- Ti$_{3}$Co$_{2}$Cu (P$\bar{3}$m1, #164): EAM (force field) bulk modulus B 124 GPa
- RbMgP$_{3}$O$_{6}$ (R3, #146): r2SCAN+D3(BJ)-ATM (remark: without LO-TO splitting) highest Γ-point phonon frequency 1090 cm^-1
- PbSn$_{3}$Se$_{4}$ (Cmmm, #65): hybrid DFT (HSE06) atomic volume 27.8 Å3/atom
- HfZrP$_{2}$S$_{2}$ (Imm2, #44), with the lattice vectors of HfZrAs$_{2}$S$_{2}$: DFT-PBEsol electronic density of states near the Fermi level (within about 0.2 eV) 0.174 states/eV per atom